DFT results

HSE06 gives K2ZnF4 (space group I4/mmm) a theoretical band gap of 6.71 eV.

HSE06 gives InAlWO₆ (space group P3̄1c) (+1% biaxial strain in the (0001) plane) a theoretical band gap of 3.97 eV.